Simulation summary

Compound & Symmetry & Method & Result \\
\hline
(100) monoclinic Zn2Sn2SbP3 surface & C2, monoclinic & r2SCAN+rVV10 & surface energy 0.82 J/m2 \\
cubic TiMo7 & Im-3m, cubic & r²SCAN & volume 15.6 Å³/atom \\
ilmenite-type ZnGeO3 & R-3 & HSE06 & lattice thermal conductivity along a at 300 K by the Boltzmann equation in HSE06 10.08 W/(m K); lattice thermal conductivity along b at 300 K by the Boltzmann equation in HSE06 10.08 W/(m K); lattice thermal conductivity along c at 300 K by the Boltzmann equation in HSE06 6.13 W/(m K); free path beyond which half of the heat is carried at 300 K by the Boltzmann equation in HSE06 38.9 nm; mean lattice thermal conductivity with one isotope of each element at 300 K by the Boltzmann equation in HSE06 8.91 W/(m K); share of the heat-carrying phonons' scattering that is by four-phonon collisions at 300 K by the Boltzmann equation in HSE06 11.5 % \\
hexagonal Pd2SbTe & P-6m2, hexagonal & r2SCAN+rVV10 & bulk modulus 115 GPa \\